DFT results

sodium iron sulfide (NaFeS$_2$) [I$\bar{4}$2d] by r²SCAN => largest atomic moment 3.42 μB, magnetisation 0.00 T, lead of parallel spins over the best other order -503 meV per magnetic atom
niobium nickel phosphide (NbNi$_3$P$_3$) [Pmmn] by r²SCAN+rVV10 => energy of formation -0.58 eV/atom
Rb7K2Pt2C4I5 [C2/m] by r²SCAN+rVV10 => volume 37.3 Å³/atom
NiGeRuO$_5$ [I4/mmm] by r²SCAN+U => largest atomic moment 1.66 μB, magnetisation 0.00 T, lead of parallel spins over the best other order -9 meV per magnetic atom
cobalt bromide (CoBr$_2$) [P4$_2$/nmc] by r²SCAN+U => density 4.04 g/cm³; vs experimental value: CoBr2 (hexagonal, P-3m1): density 4.91 g/cm³ (298 K)
LiCd3Co4Mn8S16 [P-4m2], transition: Curie by r²SCAN fit to orders, Monte Carlo => Curie temperature by the fit to orders 328 K
palladium sulfide (Pd$_2$S) [Pmma] by r²SCAN+rVV10 => volume 16.3 Å³/atom
Mn2NbSi [Fm-3m], double counting: fixed, bands: r2scan, kelvin: 600 by r²SCAN+DMFT at 600 K with a fixed double counting => magnetic ions' share of the states at the poorer edge of the gap by DMFT, taken as 0 if there is no gap or a wide band sets it 0.00 %
vanadium nickel hydride (V$_2$NiH$_6$) [I4/mmm] by PBEsol => net moment 0.00 μB/atom
copper indium oxide (Cu$_3$InO$_6$) [Cmmm] by r²SCAN+U => largest atomic moment 0.94 μB, magnetisation 0.00 T, lead of parallel spins over the best other order -26 meV per magnetic atom
scandium sulfide (Sc$_2$S$_3$) [R$\bar{3}$c] by r²SCAN => energy of formation -2.16 eV/atom; vs experimental value: Sc2S3 (Fddd): formation enthalpy -1171.5 kJ/mol (298 K)
molybdenum oxide (Mo$_2$O$_3$) [Pbcn] by r²SCANh => net moment 0.00 μB/atom
Ag$_2$GaBO$_4$ [P2$_1$/c] by r²SCAN => net moment 0.00 μB/atom
barium indium niobium nitride (BaInNb$_2$N$_5$) [P2$_1$] by r²SCAN => volume 17.6 Å³/atom
lutetium copper oxide (LuCu$_7$O$_{12}$) [Im$\bar{3}$] by r²SCAN+U, under hydrostatic pressure => bulk modulus under hydrostatic pressure 209 GPa
YGeF$_7$ [Pmmn] by r²SCAN+rVV10 => energy of formation -3.43 eV/atom
titanium oxide (Ti$_4$O$_7$) [P1] by r²SCAN+U => net moment per magnetic atom with spins free to turn 0.00 μB
Hf2Mn4Zn3C3 [C2/m] by r²SCAN => volume 12.5 Å³/atom
CrAlSi2 [Cmcm], double counting: fixed, bands: pbesol, kelvin: 600 by PBEsol+DMFT at 600 K with a fixed double counting => magnetic ions' share of the states at the poorer edge of the gap by DMFT, taken as 0 if there is no gap or a wide band sets it 0.00 %
RaRhCuH6 [Cmcm] by r²SCAN => density 6.22 g/cm³, energy above competing phases 19 meV/atom, cohesive energy 3.09 eV/atom
brownmillerite Sr$_2$Co$_2$O$_5$ [Pnma] by r²SCAN+U => density 5.17 g/cm³, energy above competing phases 1 meV/atom
V$_9$TlSn$_2$ intermetallic [P$\bar{3}$c1], double counting: fixed, bands: pbesol, kelvin: 600 by PBEsol+DMFT at 600 K with a fixed double counting, paramagnetic => paramagnet's gap by DMFT 0.0 eV, mass enhancement by DMFT 1.53, electronic heat capacity coefficient γ by DMFT, per formula unit 75.4 mJ/(mol K²), paramagnet's largest lasting local moment along one axis by DMFT 0.58 μB, largest instantaneous local moment along one axis by DMFT 2.04 μB
Lu2Fe3CoSi4 [P4/nmm] by r²SCAN => energy of formation -0.60 eV/atom
gallium oxide (GaO) [Pnma] by r²SCAN+rVV10 => volume 12.2 Å³/atom
copper titanium oxide (Cu$_2$Ti$_2$O$_5$) [P$\bar{1}$] by r²SCAN => volume 11.9 Å³/atom
lithium iron aluminum hydride (LiFeAlH$_6$) [P31c], (0001) surface plane, without spin polarization by r²SCAN (remark: may be polar) => surface energy 0.70 J/m2
VZn$_2$ intermetallic [P6/mmm], (11$\bar{2}$2) surface plane by r²SCAN+D4 => work function 4.29 eV
iron gallium telluride (FeGa$_2$Te$_5$) [Pmn2$_1$] by r²SCAN+rVV10 => volume 28.6 Å³/atom
pyrochlore Gd$_2$Mn$_2$O$_7$, couplings: orders-hse06, transition: Curie, tesla: 5 by classical Monte Carlo in a field (on HSE06's couplings and r²SCAN+U's moments) => peak entropy change in 5 T 14.1 J/(kg K), peak entropy change in 5 T per volume 100 mJ/(cm³ K)
copper vanadium sulfide (Cu$_3$VS$_3$) [P1] by a learned potential, on a structure that the potential relaxed and DFT didn't => volume by a learned potential, on a structure that it relaxed and DFT didn't 15.96 Å³ per atom, formation energy by a learned potential, on a structure that it relaxed and DFT didn't -0.498 eV per atom, energy above rivals by a learned potential, on a structure that it relaxed and DFT didn't 99 meV per atom
RuCuZn$_2$ intermetallic [Fm$\bar{3}$m], (110) surface plane by r²SCAN => surface energy 1.67 J/m2
lithium rhenium iodide (Li$_2$ReI$_6$) [P$\bar{3}$1m] by r²SCAN => volume 32.2 Å³/atom